Calculated properties

formula	system	theory	remark	log10 of the probability of reaction per impinging gas molecule at 300 °C, provided the layer does not block it
reaction N2H4* → 2 NH2* on Ru(10-15) precovered with 1.2 dmpd per nm²	1.69 nm² cell, dmpd: 2,4-dimethylpentadienyl	harmonic transition-state theory on RPBE//rev-vdW-DF2	any barrier to entering the layer is left out	-0.2